First-principles data

1. baddeleyite (ZrO₂), substitutional iron impurity at the zirconium site, lowest formation energy configuration for each q: HSE06 (remark: the spin is unsure; the supercell may bias an open shell's anisotropy; not checked against measurements) change in formation energy at a hydrostatic volume change of -1.5% (charge 0) -57 meV, change in formation energy at a hydrostatic volume change of +1.5% (charge 0) 52 meV, change in formation energy at -2% biaxial strain in the (001) plane (charge 0) -286 meV, change in formation energy at +2% biaxial strain in the (001) plane (charge 0) 159 meV, change in formation energy at -1% strain under uniaxial stress along [100] (charge 0) -19 meV, change in formation energy at +1% strain under uniaxial stress along [100] (charge 0) 19 meV
2. monoclinic HfO₂, interstitial hydrogen atom adjacent to an interstitial hydrogen atom, lowest formation energy configuration for each q: HSE06 (remark: the pair may not be bound; not checked against measurements) change in formation energy at a hydrostatic volume change of -1.5% (charge +2, Fermi level at the valence band top) 12 meV, change in formation energy at a hydrostatic volume change of +1.5% (charge +2, Fermi level at the valence band top) -59 meV, change in formation energy at -2% biaxial strain in the (001) plane (charge +2, Fermi level at the valence band top) 92 meV, change in formation energy at +2% biaxial strain in the (001) plane (charge +2, Fermi level at the valence band top) -161 meV, change in formation energy at -1% strain under uniaxial stress along [100] (charge +2, Fermi level at the valence band top) -47 meV, change in formation energy at +1% strain under uniaxial stress along [100] (charge +2, Fermi level at the valence band top) 34 meV
3. diamond cubic Si in Fd3̄m, #227, substitutional indium adjacent to interstitial silicon, lowest formation energy configuration for each q: HSE06 change in formation energy at a hydrostatic volume change of -1.5% (charge +1, Fermi level at the valence band top) 195 meV, change in formation energy at a hydrostatic volume change of +1.5% (charge +1, Fermi level at the valence band top) -190 meV, change in formation energy at -2% biaxial strain in the (001) plane in the most favourable orientation (charge +1, Fermi level at the valence band top) 407 meV, change in formation energy at +2% biaxial strain in the (001) plane in the most favourable orientation (charge +1, Fermi level at the valence band top) -165 meV, change in formation energy at -1% strain under uniaxial stress along [110] in the most favourable orientation (charge +1, Fermi level at the valence band top) 110 meV, change in formation energy at +1% strain under uniaxial stress along [110] in the most favourable orientation (charge +1, Fermi level at the valence band top) -74 meV
4. 4H-SiC in P63mc, Cl on C's site next to interstitial H, in its lowest form at each charge: HSE06 (remark: not checked against measurements) change in formation energy at a hydrostatic volume change of -1.5% (charge +1, Fermi level at the valence band top) 313 meV, change in formation energy at a hydrostatic volume change of +1.5% (charge +1, Fermi level at the valence band top) -308 meV, change in formation energy at -2% biaxial strain in the (001) plane (charge +1, Fermi level at the valence band top) 807 meV, change in formation energy at +2% biaxial strain in the (001) plane (charge +1, Fermi level at the valence band top) -680 meV, change in formation energy at -1% strain under uniaxial stress along [100] in the most favourable orientation (charge +1, Fermi level at the valence band top) 205 meV, change in formation energy at +1% strain under uniaxial stress along [100] in the most favourable orientation (charge +1, Fermi level at the valence band top) -122 meV
5. wurtzite AlN in P63mc, Sc on Al's site, in its lowest form at each charge: HSE06 (remark: not checked against measurements) change in formation energy at a hydrostatic volume change of -1.5% (charge 0) 140 meV, change in formation energy at a hydrostatic volume change of +1.5% (charge 0) -136 meV, change in formation energy at -2% biaxial strain in the (001) plane (charge 0) 349 meV, change in formation energy at +2% biaxial strain in the (001) plane (charge 0) -367 meV, change in formation energy at -1% strain under uniaxial stress along [100] (charge 0) 62 meV, change in formation energy at +1% strain under uniaxial stress along [100] (charge 0) -66 meV
6. α-Al2O3 in R-3c, Fe on Al's site, in its lowest form at each charge: HSE06 (remark: the supercell may bias an open shell's anisotropy; not checked against measurements) change in formation energy at a hydrostatic volume change of -1.5% (charge -1, Fermi level at the valence band top) 167 meV, change in formation energy at a hydrostatic volume change of +1.5% (charge -1, Fermi level at the valence band top) -164 meV, change in formation energy at -2% biaxial strain in the (001) plane (charge -1, Fermi level at the valence band top) 309 meV, change in formation energy at +2% biaxial strain in the (001) plane (charge -1, Fermi level at the valence band top) -540 meV, change in formation energy at -1% strain under uniaxial stress along [100] in the most favourable orientation (charge -1, Fermi level at the valence band top) 45 meV, change in formation energy at +1% strain under uniaxial stress along [100] in the most favourable orientation (charge -1, Fermi level at the valence band top) -101 meV
7. B1 TiC, substitutional scandium impurity at the titanium site: PBEsol (remark: not checked against measurements) change in formation energy at a hydrostatic volume change of -1.5% 100 meV, change in formation energy at a hydrostatic volume change of +1.5% -99 meV, change in formation energy at -2% biaxial strain in the (001) plane 219 meV, change in formation energy at +2% biaxial strain in the (001) plane -195 meV, change in formation energy at -1% strain under uniaxial stress along [100] 44 meV, change in formation energy at +1% strain under uniaxial stress along [100] -40 meV
8. ordered Hf₀.₅Zr₀.₅O₂ in Pc, #7, substitutional aluminum impurity at the zirconium site adjacent to an interstitial hydrogen atom, alloy with ordered site occupancies, energetically preferred defect structure taken separately for each charge: HSE06 (remark: not checked against measurements) change in formation energy at a hydrostatic volume change of -1.5% (charge -2, Fermi level at the valence band top) 15 meV, change in formation energy at a hydrostatic volume change of +1.5% (charge -2, Fermi level at the valence band top) -34 meV, change in formation energy at -2% biaxial strain in the (001) plane (charge -2, Fermi level at the valence band top) -216 meV, change in formation energy at +2% biaxial strain in the (001) plane (charge -2, Fermi level at the valence band top) -39 meV, change in formation energy at -1% strain under uniaxial stress along [100] (charge -2, Fermi level at the valence band top) -27 meV, change in formation energy at +1% strain under uniaxial stress along [100] (charge -2, Fermi level at the valence band top) -5 meV
9. beta-Si₃N₄ in P6₃/m, #176, substitutional iridium impurity at the silicon site, lowest formation energy configuration for each q: HSE06 (remark: the supercell may bias an open shell's anisotropy; not checked against measurements) change in formation energy at a hydrostatic volume change of -1.5% (charge 0) 145 meV, change in formation energy at a hydrostatic volume change of +1.5% (charge 0) -148 meV, change in formation energy at -2% biaxial strain in the (001) plane (charge 0) 263 meV, change in formation energy at +2% biaxial strain in the (001) plane (charge 0) -331 meV, change in formation energy at -1% strain under uniaxial stress along [100] in the most favourable orientation (charge 0) -47 meV, change in formation energy at +1% strain under uniaxial stress along [100] in the most favourable orientation (charge 0) -178 meV
10. monoclinic Ga₂O₃, substitutional rhodium impurity at the gallium site, lowest formation energy configuration for each q: HSE06 (remark: not checked against measurements) change in formation energy at a hydrostatic volume change of -1.5% (charge 0) 36 meV, change in formation energy at a hydrostatic volume change of +1.5% (charge 0) -34 meV, change in formation energy at -2% biaxial strain in the (001) plane (charge 0) 76 meV, change in formation energy at +2% biaxial strain in the (001) plane (charge 0) -85 meV, change in formation energy at -1% strain under uniaxial stress along [100] (charge 0) 8 meV, change in formation energy at +1% strain under uniaxial stress along [100] (charge 0) -7 meV
11. alpha-quartz SiO₂, substitutional arsenic impurity at the silicon site adjacent to an interstitial hydrogen atom, lowest formation energy configuration for each q: HSE06 (remark: not checked against measurements) change in formation energy at a hydrostatic volume change of -1.5% (charge 0) 76 meV, change in formation energy at a hydrostatic volume change of +1.5% (charge 0) -69 meV, change in formation energy at -2% biaxial strain in the (001) plane (charge 0) 225 meV, change in formation energy at +2% biaxial strain in the (001) plane (charge 0) -181 meV, change in formation energy at -1% strain under uniaxial stress along [100] in the most favourable orientation (charge 0) 23 meV, change in formation energy at +1% strain under uniaxial stress along [100] in the most favourable orientation (charge 0) -71 meV
12. diamond-cubic Ge in Fd3̄m, #227, substitutional nitrogen, lowest formation energy configuration for each q: HSE06 change in formation energy at a hydrostatic volume change of -1.5% (charge -1, Fermi level at the valence band top) -142 meV, change in formation energy at a hydrostatic volume change of +1.5% (charge -1, Fermi level at the valence band top) 130 meV, change in formation energy at -2% biaxial strain in the (001) plane in the most favourable orientation (charge -1, Fermi level at the valence band top) -395 meV, change in formation energy at +2% biaxial strain in the (001) plane in the most favourable orientation (charge -1, Fermi level at the valence band top) 10 meV, change in formation energy at -1% strain under uniaxial stress along [110] in the most favourable orientation (charge -1, Fermi level at the valence band top) -196 meV, change in formation energy at +1% strain under uniaxial stress along [110] in the most favourable orientation (charge -1, Fermi level at the valence band top) -60 meV